{"compound": "δ-MoN-type MoN(10−10) covered by Bi(0001)", "method": "r²SCAN+rVV10", "work of separation [J/m²]": 0.700, "work of adhesion (at most twice the metal's surface energy) [J/m²]": 0.622, "contact angle [degrees]": 0, "spacing [Å]": 2.22}
{"compound": "P6/mmm YSi2(10-10) on R3m BaTiO3(11-20)", "method": "r²SCAN+rVV10", "remark": "this method failed a lab check: work of separation", "work of separation [J/m²]": 0.858}
{"compound": "P63/mmc Ti2AlC(0001) on Pnma Sb2Se3(101)", "method": "r²SCAN+rVV10", "remark": "this method failed a lab check: work of separation", "work of separation [J/m²]": 3.29}
{"compound": "Pnma NiSi(001) on I4/mmm Sr2ZnN2(001)", "method": "r²SCAN+rVV10", "remark": "this method failed a lab check: work of separation", "work of separation [J/m²]": 1.65}
{"compound": "triclinic HfZrO4(001) [baddeleyite (001)]/cubic ZnS(100) interface", "method": "r²SCAN+rVV10", "work of separation [J/m²]": 1.51, "shortest distance across [Å]": 1.99, "interface dipole [eV]": -0.269}
{"compound": "hexagonal WC(10-10)/L21 Co2MnAl(100) interface", "method": "r²SCAN+rVV10", "work of separation [J/m²]": 5.99, "shortest distance across [Å]": 1.97, "contact potential [eV]": 1.20}
{"compound": "bcc Ta(110)/orthorhombic P2O5(100) interface", "method": "r²SCAN+rVV10", "remark": "this method failed a lab check: work of separation", "work of separation [J/m²]": 0.312}
{"compound": "CsCl-type NdZn(111)/trigonal CaMg2As2(0001) interface", "method": "r²SCAN+rVV10", "remark": "this method failed a lab check: work of separation", "work of separation [J/m²]": 1.21}
{"compound": "perovskite GdGaO3(100)/cubic InP(110) interface", "method": "r²SCAN+rVV10", "work of separation [J/m²]": 0.676, "shortest distance across [Å]": 2.22, "interface dipole [eV]": -0.327}
{"compound": "tetragonal Sn(110)/AlB2-type YSi2(10-10) interface", "method": "r²SCAN+rVV10", "work of separation [J/m²]": 1.40, "shortest distance across [Å]": 2.73, "contact potential [eV]": -0.0492}
{"compound": "tetragonal Bi2O2Te(103)/monoclinic TiS3(10-1) interface", "method": "r²SCAN+rVV10", "work of separation [J/m²]": 0.551, "shortest distance across [Å]": 2.00, "interface dipole [eV]": -0.383}
{"compound": "I-42d CuGaS2(103) on Cmc21 Al4CO4(110)", "method": "r²SCAN+rVV10", "work of separation [J/m²]": 0.966, "shortest distance across [Å]": 1.87, "interface dipole [eV]": 0.667}
{"compound": "P63/mmc Li3P(0001) on R-3m RbTbSe2(0001)", "method": "r²SCAN+rVV10", "work of separation [J/m²]": 0.434, "shortest distance across [Å]": 2.53, "interface dipole [eV]": 3.17}
{"compound": "tetragonal WSi2(110)/tetragonal La2O2Te(103) interface, lattice match 4", "method": "r²SCAN+rVV10", "remark": "this method failed a lab check: work of separation", "work of separation [J/m²]": 1.34}
{"compound": "orthorhombic SrRuO3(010)/cubic LaCd(100) interface", "method": "r²SCAN+rVV10", "work of separation [J/m²]": 5.67, "shortest distance across [Å]": 2.33, "contact potential [eV]": 1.90}
{"compound": "C2/m Hf2Te(100) on P63/mmc Ru(10-11)", "method": "r²SCAN+rVV10", "work of separation [J/m²]": 3.61, "shortest distance across [Å]": 2.49, "contact potential [eV]": -0.881}
{"compound": "Fm-3m Ag(100) on I4/mmm Sr2TiO4(001)", "method": "r²SCAN+rVV10", "remark": "this method failed a lab check: work of separation", "work of separation [J/m²]": 0.700}
{"compound": "CsCl-type NdHg(100)/cubic LaSe(100) interface", "method": "r²SCAN+rVV10", "work of separation [J/m²]": 1.28, "shortest distance across [Å]": 2.98, "contact potential [eV]": 0.781}
{"compound": "fcc Al(100)/cubic ScPd3(100) interface, lattice match 4", "method": "r²SCAN+rVV10", "work of separation [J/m²]": 3.95, "shortest distance across [Å]": 2.37, "contact potential [eV]": -0.383}
{"compound": "Cc Cu2SiS3(010) on Fd-3m Si(100)", "method": "r²SCAN+rVV10", "work of separation [J/m²]": 1.22, "shortest distance across [Å]": 2.17, "interface dipole [eV]": 0.444}
{"compound": "L12 VIr3(110)/orthorhombic LaCrO3(001) interface", "method": "r²SCAN+rVV10", "remark": "this method failed a lab check: work of separation", "work of separation [J/m²]": 2.77}
{"compound": "Fm-3m CrN(100) on Pnma CaZrO3(010)", "method": "r²SCAN+rVV10", "work of separation [J/m²]": 2.22, "shortest distance across [Å]": 2.01, "interface dipole [eV]": 0.436}
{"compound": "rock salt-type CaO(001) covered by Fe(110)", "method": "r²SCAN+rVV10", "remark": "this method failed a lab check: a work of adhesion's change between two substrates", "work of separation [J/m²]": 1.00, "work of adhesion (at most twice the metal's surface energy) [J/m²]": 0.997, "contact angle [degrees]": 130, "measured": "Fe on CaO: work of adhesion = 0.806 J/m² (liquid metal, in Ar, sessile drop contact angle)"}
{"compound": "hexagonal CdSe(10-10)/cubic GeTe(100) interface, lattice match 2", "method": "r²SCAN+rVV10", "work of separation [J/m²]": 0.397, "shortest distance across [Å]": 2.51, "interface dipole [eV]": 0.283}